{"formula": "BaYbMgAs2", "sg": "Cmc21", "xc": "r²SCAN+rVV10", "Mg–As nearest-neighbor distance [Å]": 2.61, "Yb–As nearest-neighbor distance [Å]": 2.91, "Ba–As nearest-neighbor distance [Å]": 3.33}
{"formula": "LuFe4B", "sg": "P6/mmm", "xc": "r2SCAN", "Fe–B nearest-neighbor distance [Å]": 2.09, "closest Fe–Fe contact distance [Å]": 2.47, "Lu–B nearest-neighbor distance [Å]": 2.89, "Lu–Fe nearest-neighbor distance [Å]": 2.89}
{"formula": "Y2MgRu", "sg": "Pnma", "xc": "r2SCAN", "CIELAB lightness": 80, "a* value": 1, "CIELAB b* (+ yellow, − blue)": -3, "C* (CIELAB color)": 3}
{"formula": "Cs₂CdZn₃F₁₂", "sg": "R3̄m", "xc": "r2SCAN", "ħω_p [eV]": 1.51, "vF,rms [×10⁵ m/s]": 2.47, "interconnect figure of merit ρλ [×10⁻¹⁶ Ω m²]": 57.7, "lowest free-carrier plasma energy [eV]": 1.21, "largest intraband plasma frequency [eV]": 1.64, "ρλ product along the best axis [×10⁻¹⁶ Ω m²]": 52.5}